Simulation summary

Formula & System & Functional & Result \\
\hline
transition state 3 for the HF$_{2}$⁻-mediated scission of the Si–Si bond in SiF$_{3}$–Si(OH)$_{3}$ (model cluster for Si) in water & 3 further explicit waters, etchant at 1 mol/L, associative path; at this point: Si-Si breaks & B3LYP-D4/C-PCM & Si–Si distance to the leaving group 3.663 Å; unsigned wavenumber of the imaginary mode 46 cm^-1 \\
intermediate in the aqueous cleavage of the Si-Si bond of SiH(SiH3)2-SiH3 (a cluster model of silicon) by F⁻ & no further explicit waters, etchant at 1 mol/L, associative path; at this point: adduct & B3LYP-D4/C-PCM & Si–Si distance to the leaving group 2.341 Å; Si–F bond distance (new bond) 1.794 Å; angle θ between the newly formed bond and the bond to the leaving group (LG) 95 deg \\
first transition state in the aqueous oxidation of the Si-Si bond of SiH3-SiH3 (a cluster model of silicon) by HO2⁻ & 4 further explicit waters, etchant at 1 mol/L, multistep oxidation; at this point: Si-O forms & B3LYP-D4/C-PCM & Si–Si distance to the leaving group 2.344 Å; unsigned wavenumber of the imaginary mode 53 cm^-1; Si-O distance (forming bond) 2.235 Å; attack angle relative to the bond to the leaving group 82 deg \\
first intermediate in the aqueous cleavage of the Si-Si bond of Si(OH)3-Si(GeH3)3 (a cluster model of SiGe) by F⁻ & 3 further explicit waters, etchant at 1 mol/L, associative path; at this point: adduct & B3LYP-D4/C-PCM & Si–Si distance to the leaving group 2.357 Å; Si–F bond distance (new bond) 1.831 Å; angle θ between the newly formed bond and the bond to the leaving group (LG) 87 deg \\
fifth transition state in the aqueous cleavage of the Si-Si bond of SiH(NH2)2-SiH3 (a cluster model of silicon-rich nitride) by water & 3 further explicit waters, in pure water, associative path; at this point: H transfer & B3LYP-D4/C-PCM & Si–Si distance to the leaving group 4.273 Å; unsigned wavenumber of the imaginary mode 1133 cm^-1 \\
third transition state in the aqueous cleavage of the Si-Si bond of Si(OH)3-Si(OH)3 (a cluster model of silicon) by HF2⁻ & 3 further explicit waters, etchant at 1 mol/L, associative path; at this point: H transfer & B3LYP-D4/C-PCM & Si–Si distance to the leaving group 3.896 Å; unsigned wavenumber of the imaginary mode 971 cm^-1 \\
second transition state in the aqueous oxidation of the Si-Si bond of SiH(OH)-Si on an edge of a ten-atom cage cut from silicon and capped with H, as on a (100) face (a cluster model of silicon) by H2O2 with HCl & 3 further explicit waters, etchant at 1 mol/L, its parts already together, multistep oxidation; at this point: Si-O forms, Si-Si breaks, O-O breaks and 2 H transfers & B3LYP-D4/C-PCM & Si–Si distance to the leaving group 2.414 Å; unsigned wavenumber of the imaginary mode 74 cm^-1 \\